Within optB88-vdW//PBE0-D3(BJ), the gas-phase reaction Al(CH3CH(CH2)CH3)2(Me-amd) → Al(CH3CH(CH2)CH3)(Me-amd) + CH3CH(CH2)CH3 (Me-amd: N,N'-dimethylacetamidinate) (remark: not checked against measurements) is found to have a 298 K enthalpy of reaction of 320.2 kJ mol⁻¹. Within ωB97M-V//PBE0-D3(BJ), the gas-phase reaction Zr(NMe2)3(NEtMe) → ZrH(NMe2)3 + MeN=CHMe (remark: not checked against measurements) is found to have a molar enthalpy of reaction, Δ_rH_m, at 298 K of 169.6 kJ mol⁻¹, a G(products) − G(reactants) at 298 K and 1 bar of 119 kJ mol⁻¹, a G(products) − G(reactants) at 500 K and 1 bar of 82 kJ mol⁻¹ and a G(products) − G(reactants) at 700 K and 1 bar of 45 kJ mol⁻¹. the gas-phase protolysis WH2Cp2 + CH3OH → WH(CH3O)Cp2 + H2 was studied in PW6B95-D3(BJ)//ωB97X-D3(BJ) (remark: the same calculation in ωB97M-V missed its lab check on transition metals' reaction enthalpies), where its H(products) − H(reactants) at 298 K equals 11.5 kJ mol⁻¹. the gas-phase reaction AlMe2(NEt2) → AlMe2(NHEt) + C2H4 was studied in ωB97M(2)//PBE0-D3(BJ) (remark: not checked against measurements), where its molar enthalpy of reaction, Δ_rH_m, at 298 K equals 72.9 kJ mol⁻¹. the gas-phase reaction Al(C2H5)2Br → Al(C2H5)(CH2)Br + CH3 was studied in ωB97M(2)//PBE0-D3(BJ) (remark: not checked against measurements), where its 298 K enthalpy of reaction equals 351.0 kJ mol⁻¹. the gas-phase protolysis Rh(C2H4)2(acac) + HCOOH → Rh(C2H4)2(HCOO) + Hacac (Hacac: acetylacetone (enol), acac: acetylacetonate) was studied in PW6B95-D3(BJ)//ωB97X-D3(BJ) (remark: the same calculation in ωB97M-V missed its lab check on transition metals' reaction enthalpies), where its H(products) − H(reactants) at 298 K equals 44.1 kJ mol⁻¹. ScBr3 + SiH3N(CH3)2 → Sc(N(CH3)2)Br2 + SiH3Br (ligand exchange, gas phase) was studied in PBE0-D3(BJ)//ωB97X-D3(BJ) (remark: not checked against measurements), where its H(products) − H(reactants) at 298 K equals 36.3 kJ mol⁻¹. Within r²SCAN-D4//PBE0-D3(BJ), the gas-phase reaction TaI5 + H2 → TaHI4 + HI (remark: not checked against measurements) is found to have a molar enthalpy of reaction, Δ_rH_m, at 298 K of 92.0 kJ mol⁻¹. the gas-phase reaction SiCl3(CH2CH2CH3) + SiH3OSiOSiH3 → SiCl(OSiH3)2(SiCl2(CH2CH2CH3)) (second reactant: a molecular model of a twofold Si, which is a silylene; surface modeled: silica) was studied in PW6B95-D3(BJ)//ωB97X-D3(BJ) (remark: not checked against measurements), where its H(products) − H(reactants) at 298 K equals -147.2 kJ mol⁻¹. Within ωB97M-V//ωB97X-D3(BJ), the gas-phase oxidative addition Rh(C2H4)(acac) + H2O → RhH(C2H4)(acac)(OH) (acac: acetylacetonate) (remark: this method missed its lab check on transition metals' reaction enthalpies; a species has a lower, rearranged form) is found to have a H(products) − H(reactants) at 298 K of -24.8 kJ mol⁻¹, a ΔG of reaction at 100 °C and 1 bar of 31.9 kJ mol⁻¹, a ΔG of reaction at 200 °C and 1 bar of 47.2 kJ mol⁻¹, a ΔG of reaction at 300 °C and 1 bar of 62.3 kJ mol⁻¹ and a ΔG of reaction at 400 °C and 1 bar of 77.3 kJ mol⁻¹. Within PBE0-D3(BJ), the gas-phase reaction Si(NEtMe)4 + NH3 → Si(NH2)(NEtMe)3 + HNEtMe (remark: not checked against measurements) is found to have a molar enthalpy of reaction, Δ_rH_m, at 298 K of 7.4 kJ mol⁻¹ and an entropy change of the reaction at 298 K and 1 bar of 45 J/(mol K). the gas-phase reaction Mo((CH3)3CN)2Cl2 → Mo((CH3)3CN)Cl2 + (CH3)3CN was studied in CCSD(T)//PBE0-D3(BJ) (remark: not checked against measurements; a species has a lower, rearranged form), where its 298 K enthalpy of reaction equals 453.7 kJ mol⁻¹.